Simulation summary

1. monoclinic ZrO2, (N_O–Hf_Zr) defect complex, charge 0, spin 1/2, on the O site with 3 Zr at a mean 2.09 Å, about C1 symmetry, nucleus: Zr with 6 O at 2.04 to 2.27 Å and 1 N at 2.20 Å, 2.2 Å from the atom with the most spin: HSE06 (remark: this charge is never the stable one; the isotropic part is numerically unsure by about 3 MHz; the isotropic part lacks core polarization) isotropic ⁹¹Zr HFCC 9.98 MHz